DFT results

crystal & symmetry & theory & remark & top zone-centre optical mode [cm⁻¹] \\
\hline
ScRu4Sn3 intermetallic & I4/mmm, #139 & GGA-PBEsol & without LO-TO splitting & 281 \\
MgRhSb & F-43m & GGA-PBEsol & without LO-TO splitting & 249 \\
cesium calcium iodide Cs2CaI4 & I4/mmm, #139 & SevenNet-0 (machine-learned potential) & without LO-TO splitting & 153 \\
SrPtZn intermetallic & P-6m2, #187 & GGA-PBEsol & without LO-TO splitting & 202 \\
GaAl2As3 & Cmc21 & GGA-PBEsol & without LO-TO splitting & 355 \\
gallium aluminum antimonide Ga4AlSb5 & I-4, #82 & GGA-PBEsol & without LO-TO splitting & 301 \\
scandium zinc nitride Sc3ZnN & Cmcm, #63 & MACE-MPA-0 (machine-learned potential) & without LO-TO splitting & 393 \\
HfNbIn & I4mm & PET-OMAD-S (machine-learned potential) & without LO-TO splitting & 180 \\